| Crystal | Space group | Method | Result |
|---|---|---|---|
| Sr₃Au₈Sn₃ | Pnnm | DFT (r2SCAN) | interband ε2 (0.5 eV) 71; interband ε2 (0.75 eV) 55; interband ε2 (1 eV) 42; interband ε2 (1.25 eV) 31; interband ε2 (1.5 eV) 26; interband ε2 (2 eV) 19 |
| TaNbWMn | P4mm | DFT (r2SCAN) | interband ε2 (3 eV) 23; interband ε2 (5 eV) 16 |
| Y3Ru2Tl | P4/mmm | DFT (r2SCAN) | interband ε2 (3 eV) 12; interband ε2 (5 eV) 7.3 |
| Mg3Ir3Si8 | F-43m | DFT (r2SCAN) | interband ε2 (0.5 eV) 37; interband ε2 (0.75 eV) 14; interband ε2 (1 eV) 7.6; interband ε2 (1.25 eV) 22; interband ε2 (1.5 eV) 20; interband ε2 (2 eV) 20 |